Computed values

At the DFT-r2SCAN level, Ti4In3 (P63/m) shows a formation energy per atom of -0.16 eV atom⁻¹.
According to Ziman's formula (on r2SCAN's electron-phonon coupling, with PBEsol's spin-orbit correction), HfZr2C3 (P-3m1) has a relative increase in electron-phonon resistivity with temperature at room temperature in r²SCAN (spin-orbit correction included, if any) of 0.508 % per K.